Simulation summary

## H-covered Si(110), reaction SiH3CH3(g) + H* → SiH2CH3* + H2(g) (exchange with a surface group; the molecule's Si atom gives one of its own H atoms to the leaving group, and takes the surface's) at a surface Si atom, 1.25 nm² cell
r2SCAN+rVV10 results
remark: not checked against measurements
reactant adsorption energy (negative if bound): -0.20 eV
reaction energy from separated reactants to separated products: -0.04 eV
ΔE (separated reactants → adsorbed products, before desorption): -0.08 eV
desorption energy E_des of the gaseous product: 0.04 eV

## OH-terminated a-SiO2, 4.1 OH/nm², etch step (*O)3SiF + HCl(g) → (*O)2SiClF + *OH (HCl breaking the Si-O back bond), Si site, starting bonds (Å): F 1.58, O 1.60, O 1.61, O 1.63, cell 1.45 nm²
r2SCAN+rVV10 results
remark: not checked against measurements; one patch of a glass that a learned potential made; one site of one small amorphous model; the reference surface relaxed to a lower form; the surface is metastable, as it has a lower form
adsorption energy before reaction (negative if bound): -0.35 eV
ΔE from the separated reactants to the product: -0.70 eV